DFT results

Within r²SCAN, In2Zr4BO in P-3m1 is found to have a theoretical E_gap of 0.00 eV.
Within r2SCAN+D3(BJ)-ATM, BiLaCa2O6 in C2/m (remark: without LO-TO splitting) is found to have a highest Γ-point phonon frequency of 645 cm^-1.